Q: What does r²SCAN+D3(BJ) give for a two-dimensional crystal of RhTeBr (C2/m, No. 12) (1L nanosheet)?
A: The ionization potential (IP) is 5.66 eV.

Q: What does HSE06 hybrid DFT give for Ca2MnBr6 (C2/m, No. 12)?
A: The theoretical Eg is 4.60 eV.

Task: estimate the rVV10 result for TiCoNiAl5 (I4mm, No. 107) (remark: doubtful: it includes the strain energy of another functional's geometry).
Answer: mixing enthalpy with respect to I4/mmm TiNi2Al5 and I4/mmm TiCo2Al5 0.12 meV atom⁻¹

Q: What does optB88-vdW give for W3Ir (Pm-3n)?
A: The formation energy from the elements is -0.02 eV/atom.

Q: What does r²SCAN+SOC give for a (010)-oriented surface of In5P2Sb3 (Immm, No. 71) (t_film = 5.8 Å)?
A: The vacuum work function is 4.84 eV.

Task: estimate the GGA-PBEsol result for Cd2Hg3STe4 (Cm).
Answer: lowest ω_opt(Γ) (< 0 if imaginary) 19.70 cm⁻¹

Q: What does r2SCAN meta-GGA give for a (110)-oriented surface of Ca3PbH2 (Cmcm, No. 63) (t_film = 20.8 Å)?
A: The theoretical direct band gap is 0.274 eV.

Q: What does GGA-PBEsol give for the (010) surface of Sr2N2F (C2/c) (4.2 Å film)?
A: The DOS near EF (about ±0.2 eV) is 0.827 states/eV per atom.

Task: estimate the DD-r²SCANH result for SrIn2S4 (strontium indium sulfide) (I422, No. 97).
Answer: median optical transition energy 7.481 eV

Task: estimate the r2SCAN meta-GGA result for the (010) surface of MgZn4Se4Te (Cm) (6.1 Å film).
Answer: surface energy σ 0.43 J/m²

Task: estimate the SCAN+rVV10 result for Ag substituting for Mg in Mg2InCr3S8 (R-3m) (1 in 4) (remark: not the ground state).
Answer: theoretical largest energy gap near the Fermi level 0.961 eV and theoretical electronic gap between occupied and empty levels 0.000 eV

Q: What does HSE06 hybrid DFT give for a (11-20)-oriented surface of Mg6Pd2Cu (P-3m1, No. 164) (t_film = 4.6 Å) (remark: doubtful: it includes the strain energy of another functional's geometry)?
A: The surface energy σ is 0.80 J/m².

Task: estimate the PET-OMat-S (machine-learned potential) result for BaRhPtIn2 (P4/nmm, No. 129).
Answer: lowest ω_opt(Γ) (< 0 if imaginary) 37.86 cm⁻¹

Q: What does PET-OMat-S (machine-learned potential) give for V4PdAu3Ni16 (P-43m, No. 215)?
A: The formation energy from the elements is -0.08 eV/atom.

Task: estimate the HSE06 hybrid DFT result for Cu4InSn2Bi (Pmm2).
Answer: formation energy from the elements 0.01 eV/atom

Q: What does HSE06 hybrid DFT give for Hf4ZrFe5 (P4/mmm, No. 123)?
A: The DOS near EF (about ±0.2 eV) is 0.112 states/eV per atom.

Q: What does r2SCAN meta-GGA give for I substituting for Se (next to 1 Ag and 3 Cr) in Cr4AgZnSe8 (I-4m2) (1 in 16)?
A: The DOS near EF (about ±0.4 eV) is 0.241 states/eV per atom, the spin polarization near the Fermi level is 53.66 %, the net magnetic moment of the simulation cell (spin only) is 23.13 μB and the maximum local spin moment is 3.056 μB.

Task: estimate the DFT-LDA result for a neutral Y vacancy (site 1 of 2) in Y2ScInN4 (C2/m) (32-atom cell) (remark: doubtful: the moment doesn't fit the electron count, so bands are partly filled on this k-mesh).
Answer: net magnetic moment of the simulation cell (spin only) 2.291 μB and maximum local spin moment 0.339 μB

Task: estimate the vdW-DF3-opt1 result for a (110)-oriented surface of Y4HfRh5 (P4/mmm, No. 123) (t_film = 9.4 Å) (remark: doubtful: it includes the strain energy of another functional's geometry).
Answer: surface energy σ 1.54 J/m²

Task: estimate the HSE06 hybrid DFT result for a thin film exposing the (100) face of HgTlCl (approximately 9 Å thick, indexed in the unit cell of the ordered structure).
Answer: theoretical direct band gap 2.209 eV

Q: What does HISS give for a (100)-oriented surface of Y4Ru3Ni (I4/mmm, No. 139) (t_film = 7.1 Å) (remark: doubtful: it includes the strain energy of another functional's geometry)?
A: The surface energy σ is 1.77 J/m².

Q: What does r2SCAN meta-GGA give for Hf2VAuC (P4/mmm)?
A: The unit cell dimension a is 4.459 Å and the lattice constant c is 4.007 Å.

Task: estimate the r²SCAN+SOC result for a (010)-oriented surface of Cu2SnS3 (dicopper tin trisulfide) (Imm2, No. 44) (t_film = 5.7 Å).
Answer: CBM depth below vacuum 4.56 eV

Q: What does MACE-MPA-0 (machine-learned potential) give for Ta2Ti5WMo4 (I4/mmm, No. 139)?
A: The compression modulus is 150 GPa.

Q: What does GGA-PBEsol give for neutral vanadium on the nickel site in V2NiAu (P4/mmm, No. 123) (32-atom simulation cell) (remark: doubtful)?
A: The net magnetic moment of the simulation cell (spin only) is 0.455 μB.

Q: What does PBEsol+DMFT give for a thin film exposing the (100) face of FeGe2 (iron digermanide) (roughly 9 Å in thickness, outermost Ge sites occupied by Si)?
A: The long-time d-shell moment in the paramagnet (maximum over sites) is 1.002 μB, the instantaneous d-shell moment (maximum over sites) is 1.937 μB and the QP mass enhancement is 2.066.

Q: What does HSE06+D3(BJ) give for As substituting for S (site 5 of 5) in Zr4S5SeTe2 (Pm) (1 in 15)?
A: The DOS near EF (about ±0.4 eV) is 0.105 states/eV per atom.

Task: estimate the LDA+U result for Br substituting for Te (6-fold site) in Te4O9 (R-3) (1 in 8).
Answer: net magnetic moment of the simulation cell (spin only) 0.919 μB and maximum local spin moment 0.093 μB

Q: What does PET-OMat-S (machine-learned potential) give for neutral germanium on the silicon site (site 2 of 5) in W3MoGeSi7 (Imm2, No. 44) (pure-element reservoirs, 36-atom supercell)?
A: The ΔEf is 0.74 eV.

Q: What does r²SCAN+SOC give for the (11-20) surface of PtSeTe (P3m1) (5.9 Å film)?
A: The vacuum work function is 5.15 eV.

Q: What does HISS give for Sc6GeTe3S2 (C2, No. 5)?
A: The DOS near EF (about ±0.4 eV) is 0.369 states/eV per atom and the mixing enthalpy with respect to C2/m Sc6GeS5 and C2/m Sc6GeTe5 is 56.76 meV atom⁻¹.

Task: estimate the GGA-PBEsol result for gallium-site molybdenum in hexagonal InGaO3 (P63/mmc, No. 194) (site fraction 1/6) (remark: doubtful: the moment doesn't fit the electron count, so bands are partly filled on this k-mesh).
Answer: net magnetic moment of the simulation cell (spin only) 2.438 μB and maximum local spin moment 1.247 μB